{"compound": "tetragonal Cu2 Sn1 Y2", "space_group": "P4/mbm", "method": "r²SCAN", "electronic DOS at the Fermi energy [per eV per atom]": 0.54}
{"compound": "tetragonal Co2 Ni1 Si1", "space_group": "P4/mmm", "method": "r²SCAN", "atomic volume [Å³ per atom]": 11}